Calculated properties

With GGA-PBEsol, we obtain for W_Cr in tetragonal intermetallic CrMnRh6 [P4/mmm, no. 123] (1 in 4) an a-axis length of 5.308 Å, a unit cell dimension c of 3.753 Å, an average bond length at the dopant site (12 nearest neighbors) of 2.665 Å and a relative variation of the volume per atom of 1.035 %.

With HISS, we obtain for a (11-20) slab of rhombohedral Ga2Al2N3P [R3m, no. 160] (6.5 Å film) a conduction band minimum below the vacuum level of 3.19 eV.

With r²SCAN, we obtain for Nb_Ti^× in trigonal TiNbWN3 (titanium niobium tungsten nitride) [P3m1, no. 156] (24-atom cell) an average nearest-neighbor outward relaxation at the defect site of 0.016 Å and a maximum host-atom displacement of 0.020 Å.

Calculations on hexagonal Ca2Cu3Ge (calcium copper germanide) [P6_3/mmc, no. 194] with PET-MAD-S 1.6 (machine-learned potential) yield a G_Hill of 38.01 GPa, a Young's modulus E in the Hill approximation of 96.42 GPa, a second-order elastic constant C11 of 119.7 GPa, a second-order elastic constant C12 of 43.94 GPa, a second-order elastic constant C13 of 39.58 GPa and a second-order elastic constant C33 of 139.5 GPa.

With GGA-PBEsol, we obtain for trigonal ScAgTe2 (scandium silver telluride) [P-3m1, no. 164] a second-order elastic constant C44 of 24.44 GPa, a Voigt-Reuss-Hill Poisson ratio ν_VRH of 0.337, a vL (polycrystal) of 3.719 km s⁻¹, a shear sound speed (polycrystalline) of 1.846 km s⁻¹ and a Debye temperature from elastic constants of 210.8 K.

Calculations on hexagonal Mn2Ge (manganese germanide) [P-62m, no. 189] with GGA-PBEsol (remark: without LO-TO splitting) yield a highest optical phonon frequency at Γ of 330 cm-1.

Calculations on P_O (4-fold site) in monoclinic Ba2TlNbO6 (barium thallium niobium oxide) [C2/m, no. 12] (1 in 24) with DFT-LDA yield a calculated widest DOS gap near the Fermi level EF of 0.289 eV and a calculated occupied-unoccupied gap of 0.289 eV.

Calculations on the (110) surface of ScZrNi2 [Fm-3m] (6.7 Å film) with optB86b-vdW yield a N(E) within ~0.2 eV of EF of 0.825 states/eV per atom.

Calculations on a (10-10) slab of hexagonal Sc2Fe3Si (scandium iron silicide) [P6_3/mmc, no. 194] (4.2 Å film) with GGA-PBEsol yield a magnetization M of 0.92 μB per atom.

Calculations on a (010) slab of monoclinic Rb2ZrCl4Br2 [C2/m, no. 12] (3.6 Å film) with HSEsol yield a VBM depth below vacuum of 7.63 eV.

With r²SCAN, we obtain for Fe_Co^× (site 2 of 3) in orthorhombic intermetallic FeCo5Ni12 [Cmmm, no. 65] (36-atom cell) a N(E) within ~0.4 eV of EF of 0.834 states/eV per atom, a spin polarisation in the vicinity of the Fermi level of -68.23 %, a net spin magnetic moment per cell of 42.24 μ_B and a maximum local spin moment of 3.081 μ_B.

With r²SCAN, we obtain for monoclinic intermetallic V9W2 [C2/m, no. 12] a volume per atom of 13.8 Å3/atom.